formula & symmetry & theory & remark & result & experimental value \\
\hline
Fm-3m Ag(111) on Pca21 ZrO2(210) & - & r2SCAN+rVV10 with HSE06 band edges & this method failed a lab check: a barrier's change between two metals on one substrate & φ$_{Bn}$ 1.96 eV; φ$_{Bp}$ 3.54 eV & - \\
Ag(110) (Fm-3m)/MgGeO$_{3}$(010) (C2/c) stack, coincidence cell 2 & - & r2SCAN+rVV10 & - & shortest distance across the interface 2.37 angstrom; interface dipole Δ 0.222 eV & - \\
LaOF(001) (P4/nmm)/WSe$_{2}$(0001) (P6$_{3}$/mmc) stack & - & r2SCAN+rVV10 & - & W$_{sep}$ 0.370 J m⁻²; shortest distance across the interface 3.01 angstrom; interface dipole Δ 0.104 eV & - \\
Pd$_{4}$S(100) (P-42$_{1}$c)/MoS$_{2}$(0001) (R3m) contact & - & r2SCAN+rVV10 with HSE06 band edges & this method failed a lab check: a barrier's change between two metals on one substrate & φ$_{Bn}$ 0.612 eV; φ$_{Bp}$ 0.799 eV & - \\
amorphous SiO2/HfO2 with an oxide layer of 75% Nb and 25% In & - & r2SCAN & a learned potential made the glass & extra thickness 3.14 angstrom; energy per cation relative to the crystalline oxide 0.086 eV & - \\
GeSn (12.5% Sn)/SiGe (78.125% Ge) heterojunction, strained to Ge$_{0.9}$Sn$_{0.1}$ (001) & - & HSE06 with spin–orbit coupling & - & electron barrier from the first layer into the second layer 0.103 eV; hole barrier from the first layer into the second layer 0.177 eV; calculated band gap E$_{g}$ of the first layer 0.280 eV; calculated band gap E$_{g}$ of the second layer 0.560 eV & - \\
orthorhombic ScHfZr & Cmcm & r2SCAN & - & heat of formation 0.01 eV per atom & - \\
GeSn (12.5% Sn)/SiGe (90.625% Ge) heterojunction, strained to Ge$_{0.96875}$Sn$_{0.03125}$ (001) & - & HSE06 with spin–orbit coupling & - & electron barrier from the first layer into the second layer 0.163 eV; hole barrier from the first layer into the second layer 0.255 eV; calculated band gap E$_{g}$ of the second layer 0.723 eV & - \\
Al(100) (Fm-3m)/Mg$_{2}$GeO$_{4}$(110) (Fd-3m) stack & - & r2SCAN+rVV10 & - & shortest distance across the interface 1.76 angstrom; interface dipole Δ 0.273 eV & - \\
Nb$_{5}$Se$_{4}$(100) (I4/m)/Al$_{2}$TiO$_{5}$(010) (Cmcm) stack, coincidence cell 3 & - & r2SCAN+rVV10 & this method failed a lab check: work of separation & W$_{sep}$ 0.641 J m⁻² & - \\
GaAs/Al$_{0.5625}$Ga$_{0.4375}$As$_{0.6875}$Sb$_{0.3125}$ heterojunction, strained to GaAs (001) & - & HSE06 with spin–orbit coupling & - & electron barrier from the first layer into the second layer 0.268 eV; hole barrier from the first layer into the second layer -0.221 eV; calculated band gap E$_{g}$ of the first layer 1.30 eV; calculated band gap E$_{g}$ of the second layer 1.35 eV & - \\
Ag(111) (Fm-3m)/Sc$_{2}$O$_{2}$S(0001) (P6$_{3}$/mmc) stack & - & r2SCAN+rVV10 & - & shortest distance across the interface 2.47 angstrom; interface dipole Δ 0.718 eV & - \\
AuAl$_{2}$/GaP(001) metal-semiconductor junction & - & r2SCAN with HSE06 band edges & this method failed a lab check: a barrier's change between two contacts on one III–V crystal; this method failed a lab check: a barrier's change between two nitrides or other such compounds on Si or Ge & φ$_{Bn}$ 1.20 eV; φ$_{Bp}$ 1.04 eV & - \\
InP(110) (F-43m) with an AlWO$_{4}$(20-1) (C2/m) overlayer & - & r2SCAN+rVV10 with HSE06 band edges & - & hole barrier from the film into the substrate -1.14 eV; electron barrier from the substrate into the film -0.191 eV & - \\
AgAlSe$_{2}$(103) (I-42d)/MoS$_{2}$(0001) (R3m) stack & - & r2SCAN+rVV10 & - & W$_{sep}$ 0.255 J m⁻²; shortest distance across the interface 2.65 angstrom; interface dipole Δ 0.331 eV & - \\
P-6m2 MoP(0001) on P21/c MoO2(010) & - & r2SCAN+rVV10 & - & W$_{sep}$ 3.55 J m⁻²; shortest distance across the interface 1.95 angstrom; contact potential difference Φ(film) − Φ(substrate) -1.90 eV & - \\
CaNb$_{2}$O$_{6}$(110) (Pbcn)/KF(100) (Fm-3m) stack & - & r2SCAN+rVV10 & - & W$_{sep}$ 0.690 J m⁻²; shortest distance across the interface 2.01 angstrom; interface dipole Δ 2.19 eV & - \\
trigonal CaMg$_{5}$As$_{4}$ & P-3m1 & r2SCAN+rVV10 & - & DFT (r2SCAN+rVV10) work of adhesion to the magnesium (0001) surface 0.64 J m⁻²; Mg(0001) interface energy σ$_{int}$ from r2SCAN+rVV10 0.77 J m⁻²; r2SCAN+rVV10 wetting ratio with Mg(0001) 0.451 & - \\
SnS(100) (Pnma)/LiZnP(110) (F-43m) stack & - & r2SCAN+rVV10 & - & W$_{sep}$ 0.492 J m⁻²; shortest distance across the interface 2.37 angstrom; interface dipole Δ 0.0274 eV & - \\
Ge(110) (Fd-3m) with a RbNdS$_{2}$(0001) (R-3m) overlayer & - & r2SCAN+rVV10 with HSE06 band edges & 4f levels left out & hole barrier from the film into the substrate -0.437 eV; electron barrier from the substrate into the film 1.97 eV & - \\
Rh(001) on a MgCO$_{3}$(10−14) substrate & - & r2SCAN+rVV10 & - & interfacial distance 2.03 angstrom & - \\
La$_{2}$O$_{2}$Te(101) (I4/mmm) with a Sb$_{2}$Se$_{3}$(100) (Pnma) overlayer & - & r2SCAN+rVV10 with HSE06 band edges & - & hole barrier from the film into the substrate -1.18 eV; electron barrier from the substrate into the film -2.45 eV & - \\
Ge$_{2}$ON$_{2}$(010) (Cmc2$_{1}$) with a GaN(10-10) (P6$_{3}$mc) overlayer, coincidence cell 2 & - & r2SCAN+rVV10 with HSE06 band edges & - & hole barrier from the film into the substrate 0.883 eV; electron barrier from the substrate into the film -0.376 eV & - \\
CuInS$_{2}$(110) (I-42d) with a K$_{2}$HgO$_{2}$(001) (I4/mmm) overlayer & - & r2SCAN+rVV10 with HSE06 band edges & - & hole barrier from the film into the substrate -0.368 eV; electron barrier from the substrate into the film 1.73 eV & - \\
GaAs(110) (F-43m) with a Ge$_{3}$N$_{4}$(10-10) (P31c) overlayer & - & r2SCAN+rVV10 with HSE06 band edges & - & hole barrier from the film into the substrate -0.893 eV; electron barrier from the substrate into the film 1.62 eV & - \\
Ta$_{2}$AlC(0001) (P6$_{3}$/mmc)/Bi$_{2}$Se$_{3}$(0001) (R-3m) stack & - & r2SCAN+rVV10 & this method failed a lab check: work of separation & W$_{sep}$ 2.61 J m⁻² & - \\
P-3m1 CaMg2Sb2(0001) on F-43m InP(110) & - & r2SCAN+rVV10 with HSE06 band edges & - & hole barrier from the film into the substrate 0.606 eV; electron barrier from the substrate into the film 0.399 eV & - \\
Ca(OH)$_{2}$/SnS bilayer & - & r2SCAN+rVV10 with HSE06 band edges & - & electron barrier from the bottom layer into the top layer 1.82 eV & - \\
Cu$_{3}$Au(111) (Pm-3m)/BeAl$_{2}$O$_{4}$(100) (Pnma) stack & - & r2SCAN+rVV10 & - & shortest distance across the interface 2.13 angstrom; interface dipole Δ 0.575 eV & - \\
K(111) (Im-3m)/GdVO$_{4}$(100) (I4$_{1}$/amd) contact & - & r2SCAN+rVV10 with HSE06 band edges & this method failed a lab check: a barrier's change between two metals on one substrate; 4f levels left out & φ$_{Bn}$ 0.332 eV; φ$_{Bp}$ 4.13 eV & - \\
Mo$_{3}$Lu/ZrO$_{2}$ interface & - & r2SCAN & a learned potential made the glass & electrode work function (WF) after interface cleavage 3.36 eV; unrelaxed interfacial separation energy per unit area 3.43 J m⁻² & - \\
δ′-strontium metasilicate & - & r2SCAN & - & ρ 3.98 g/cm³; formation energy ΔE$_{cp}$ relative to the most competing phases 26 meV/atom; energy of cohesion 6.24 eV per atom & SrSiO3 (monoclinic, C2/c): density = 3.65 g/cm³ \\